orthorhombic Co2Ni3P3 in Pbam, orthorhombic
functional: DFT (r2SCAN)
net moment: 0.00 μB/atom

CsLi2Sb in Pmmn
functional: r²SCAN+rVV10
net moment: 0.00 μB/atom

triclinic Sb16S3F42 in P1, triclinic
functional: r²SCAN+rVV10
net moment: 0.00 μB/atom

monoclinic GaZr4P2Te4 in P2/m, monoclinic
functional: DFT (r2SCAN)
net moment: 0.00 μB/atom

tetragonal BaZr2Ir3PtAl2 in P4/nmm, tetragonal
functional: DFT (r2SCAN)
net moment: 0.00 μB/atom

rhombohedral Bi7Te8Se2Cl2 in R-3m, rhombohedral
functional: r²SCAN+rVV10
net moment: 0.00 μB/atom

tetragonal CsRh3O6 in P-4, tetragonal
functional: DFT (r2SCAN)
remark: the magnetic order is undecided
net moment: 0.12 μB/atom

hexagonal CsZr2N3 in P6_3/mmc, hexagonal
functional: DFT (r2SCAN)
net moment: 0.00 μB/atom